Computed values

r²SCAN+D4 predicts that HgP2 (P-3m1) has a net magnetic moment μ of 0.00 Bohr magnetons per atom.

HSE06 predicts that ordered CaSe0.5S0.5 (R-3m) has a net magnetic moment μ of 0.00 Bohr magnetons per atom.

r²SCAN+rVV10 predicts that ordered Cs2GeI0.5Cl3.5 (Cm) has a net magnetic moment μ of 0.00 Bohr magnetons per atom.

r²SCAN+rVV10 predicts that Si3AsP2Cl3 (P31m) has a net magnetic moment μ of 0.00 Bohr magnetons per atom.

r²SCAN+U gives LiCoO2 (R3m) a net magnetic moment μ of 0.00 Bohr magnetons per atom.

HSE06 gives Li2LuSbS4 (R-3m) a net magnetic moment μ of 0.00 Bohr magnetons per atom.

rev-vdW-DF2 predicts that Pb2BiO2 (P21/c) has a net magnetic moment μ of 0.00 Bohr magnetons per atom.

r2SCAN gives BeGeF4 (P21) a net magnetic moment μ of 0.00 Bohr magnetons per atom.

r2SCAN gives Rb4UO5 (I4/m) a net magnetic moment μ of 0.00 Bohr magnetons per atom.

r2SCAN predicts that Mg2Ti2AlB10 (P6/mmm) has a net magnetic moment μ of 0.00 Bohr magnetons per atom.

r²SCAN+rVV10 predicts that Ba2TiS4 (Pnma) has a net magnetic moment μ of 0.00 Bohr magnetons per atom.

r²SCAN+rVV10 gives ZrOSe (R-3m) a net magnetic moment μ of 0.00 Bohr magnetons per atom.

r2SCAN predicts that MgBCH (P2/c) has a net magnetic moment μ of 0.00 Bohr magnetons per atom.

r²SCAN+rVV10 gives Y2Se2S (Cmcm) a net magnetic moment μ of 0.00 Bohr magnetons per atom.

r2SCAN predicts that LuRhH3 (Pm-3m) has a net magnetic moment μ of 0.00 Bohr magnetons per atom.

r²SCAN+rVV10 predicts that Zn2H3(BF4) (Pmn21) has a net magnetic moment μ of 0.00 Bohr magnetons per atom.

r²SCAN+rVV10 gives 4H-PbI2 (P63mc) a net magnetic moment μ of 0.00 Bohr magnetons per atom.

r²SCAN+rVV10 gives RbKP3 (Fmmm) a net magnetic moment μ of 0.00 Bohr magnetons per atom.

r²SCAN+rVV10 gives MgBe2Cl6 (P21/c) a net magnetic moment μ of 0.00 Bohr magnetons per atom.

rev-vdW-DF2 gives SrPbO2 (P21/m) a net magnetic moment μ of 0.00 Bohr magnetons per atom.

r2SCAN predicts that KHS (P4/nmm) has a net magnetic moment μ of 0.00 Bohr magnetons per atom.

r2SCAN predicts that Pd5Ga3 (Cmmm) has a net magnetic moment μ of 0.00 Bohr magnetons per atom.

PBEsol predicts that V2Tc2RuSi (Cmmm) has a net magnetic moment μ of 0.00 Bohr magnetons per atom.

r2SCAN gives Ca3CdAl6O12 (R3m) a net magnetic moment μ of 0.00 Bohr magnetons per atom.

PBE gives CaCuGeH (P-6m2) a net magnetic moment μ of 0.00 Bohr magnetons per atom.

PBEsol predicts that TlGe2SbSe6 (P1) has a net magnetic moment μ of 0.00 Bohr magnetons per atom.

HSE06 predicts that BaPoO3 (R-3c) has a net magnetic moment μ of 0.00 Bohr magnetons per atom.

r2SCAN gives LiScF4 (P2/c) a net magnetic moment μ of 0.00 Bohr magnetons per atom.

r2SCAN gives Mg2RhH2 (I4/mmm) (remark: the magnetic order is undecided) a net magnetic moment μ of 0.02 Bohr magnetons per atom.

HSE06 predicts that beta-NaN3 has a net magnetic moment μ of 0.00 Bohr magnetons per atom.

r2SCAN gives Li2Sr2H5Cl (P4mm) a net magnetic moment μ of 0.00 Bohr magnetons per atom.

r²SCAN+rVV10 predicts that Sr3H3I2Br (Cmme) has a net magnetic moment μ of 0.00 Bohr magnetons per atom.